r²SCAN+rVV10 shifted to the HSE06 gap predicts that orthorhombic BiGaSe3 in #40 has a refractive index at 589 nm (along a) of 3.53, a refractive index at 589 nm (along b) of 3.58 and a refractive index at 589 nm (along c) of 3.44.
r²SCAN+U predicts that 15R-barium manganese trioxide has a bulk modulus of 108 GPa.
r²SCAN with spin–orbit coupling gives rhombohedral MnSc2SnO6 in #146 a magnetic anisotropy constant of 0.020 MJ/m³ and a magnetic anisotropy energy of 0.015 meV per magnetic atom.
DFT (r2SCAN) gives monoclinic Sc2(SeO4)3 in #14 a calculated band gap of 4.67 eV.
DFT (r2SCAN) gives tetragonal Zr2CoH5 in #130 an absorption of a small sphere in water (400 to 700 nm) of 16 μm²/μm³ and an absorption of a small sphere in water (700 to 1350 nm) of 6.2 μm²/μm³.
r²SCAN+rVV10 gives rhombohedral NaTlAl2Cl8 in #148 a mean electron effective mass of 2.10 electron masses.
DFT (r2SCAN) predicts that hexagonal MnRhSi in #189 has a field gradient Vzz (Mn) of -2.16 ×10²¹ V/m², a field gradient's asymmetry (Mn) of 0.35, a quadrupole coupling size (Mn) of 17.2 MHz, a highest NQR line (Mn) of 5.04 MHz, a field gradient Vzz (Rh) of -1.40 ×10²¹ V/m² and a field gradient's asymmetry (Rh) of 0.77.
DFT (r2SCAN) predicts that Ti3C2Sb in P63/mmc has a formation energy of -0.85 eV per atom.
r²SCAN+rVV10 shifted to the HSE06 gap predicts that SrGa2Se4 in I422 has a refractive index at long wavelengths of 2.43, an electronic permittivity of 5.90, a refractive index at 589 nm of 2.57, a birefringence at long wavelengths of 0.199, a birefringence at 589 nm of 0.237 and a Abbe number of 14.
DFT (r2SCAN) predicts that cubic HoMg in #221 has a unscreened plasma energy of free electrons of 4.21 eV, a lowest plasmon of 11.90 eV, a plasmonic quality −ε1/ε2 at 633 nm of 0.14, a sunlight absorbed by an opaque piece of 43 %, a daylight through a 10 nm film of 28 % and a mean interband ε2 from 800 to 2500 nm of 20.
DFT (r2SCAN) gives rhombohedral Ta5Ga2C3 in #166 a resistivity times mean free path along worst axis of 85.2 ×10⁻¹⁶ Ω m².
DFT (r2SCAN) predicts that orthorhombic CuInSeS in #24 has a field gradient Vzz (Cu) of -1.74 ×10²¹ V/m², a field gradient's asymmetry (Cu) of 0.79, a quadrupole coupling size (Cu) of 9.25 MHz, a highest NQR line (Cu) of 5.08 MHz, a field gradient Vzz (In) of -1.27 ×10²¹ V/m² and a field gradient's asymmetry (In) of 0.50.
DFT (r2SCAN) gives monoclinic HfFeZn11 in #12 a volume of 14.3 Å³ per atom.
DFT (r2SCAN) predicts that tetragonal Ba3In2O4S2 in #139 has an electrons per atom (filled shells, O 2p) of 5.1, a band centre from the valence band top (filled shells, O 2p) of -1.80 eV, an electrons per atom (filled shells, S 3p) of 5.2 and a band centre from the valence band top (filled shells, S 3p) of -1.10 eV.
r²SCAN+rVV10 predicts that rhombohedral Na4Ac3PuS8 in #166 has a distance to the next valence band of its spin of 0.10 eV and a distance to the valence top of the other spin of 1.40 eV.
r²SCAN+rVV10 predicts that Tl2PaI2Cl4 in C2/m has a formation energy of -1.54 eV per atom.
DFT (r2SCAN) predicts that tetragonal BaCo2B2 in #139 has a resistivity times mean free path along worst axis of 33.9 ×10⁻¹⁶ Ω m².
DFT (r2SCAN) gives Zr4In5Ga2 in P2/m a states at the Fermi level per eV per atom of its element (Zr 4d) of 0.92, a states at the Fermi level per eV per atom of its element (In 5s) of 0.024, a states at the Fermi level per eV per atom of its element (In 5p) of 0.16, a states at the Fermi level per eV per atom of its element (Ga 4s) of 0.019 and a states at the Fermi level per eV per atom of its element (Ga 4p) of 0.18.
hybrid DFT (HSE06) predicts that monoclinic AgTeO3 in #14 has a calculated least direct gap of 3.39 eV, a calculated band gap with spin-orbit coupling of 3.31 eV and a calculated least direct gap with spin-orbit coupling of 3.36 eV.
DFT (r2SCAN) gives tetragonal MgTi2NiIr2Al2 in #115 a net magnetic moment of 0.00 μB per atom.
r²SCAN+U predicts that monoclinic K2V2O5 in #12 has a distance to the next valence band of its spin of 0.00 eV.
DFT (r2SCAN) gives Cs2Rb2RhO4 in C2/m an elastic constant (C46) of 0.6 GPa.
DFT (r2SCAN) predicts that tetragonal ZrCrIn5 in #123 has a plasma frequency of 4.04 eV, a rms Fermi velocity of 5.97 ×10⁵ m/s, a resistivity times mean free path of 20.9 ×10⁻¹⁶ Ω m², a lowest plasma frequency of 1.91 eV, a highest plasma frequency of 4.76 eV and a resistivity times mean free path along best axis of 16.0 ×10⁻¹⁶ Ω m².
r²SCAN+rVV10 gives trigonal SrCa2Te3 in #164 a gap slope with pressure of -67.9 meV/GPa, a calculated gap slope with log volume of 2.71 eV, a calculated least direct gap slope with log volume of 1.46 eV and a hydrostatic bulk modulus of 39.9 GPa.
DFT (r2SCAN) predicts that tetragonal Pd8In2S in #123 (remark: metallic, and in good metals electrons carry most of the heat) has an electronic thermal conductivity by Wiedemann Franz at 300 K of 27 W/(m K), a bulk over shear modulus of 3.21, a longitudinal sound speed of 4.59 km/s, a transverse sound speed of 2.15 km/s, a mean sound speed of 2.43 km/s, a Debye temperature of 288 K and a minimum lattice thermal conductivity of 0.79 W/(m K).
DFT (r2SCAN) gives monoclinic V4Mo2Ga3C3 in #15 an electrons per atom (filled shells, Ga 4p) of 2.2, a band centre from the Fermi level (filled shells, Ga 4p) of -3.62 eV, an electrons per atom (filled shells, C 2p) of 3.2 and a band centre from the Fermi level (filled shells, C 2p) of -5.12 eV.
r²SCAN+U gives tetragonal LaMoO4 in #125 a mean spins with what they induce (Mo) of 1 μB.
r²SCAN+rVV10 gives monoclinic C9H14Cl6N2O4 in #4 a mean electron effective mass of 3.30 electron masses.
DFT (r2SCAN) predicts that the 193Ir Mössbauer spectrum of rhombohedral BaIrInSn in #160 has an isomer shift against Ir metal (Ir) of -0.06 mm/s.
r²SCAN+U predicts that La2CoRuO8 in P-1 has a field gradient Vzz (La) of -13.5 ×10²¹ V/m², a field gradient's asymmetry (La) of 0.16, a quadrupole coupling size (La) of 67.4 MHz, a highest NQR line (La) of 14.4 MHz, a field gradient Vzz (Co) of 7.68 ×10²¹ V/m² and a field gradient's asymmetry (Co) of 0.87.
DFT (r2SCAN) predicts that orthorhombic Na2CdAcF8 in #47 has a site moments (Cd) of 0.05 μB.
DFT (r2SCAN) gives trigonal GdCu3(OH)6Cl3 in #164 a distance to the next valence band of its spin of 0.00 eV.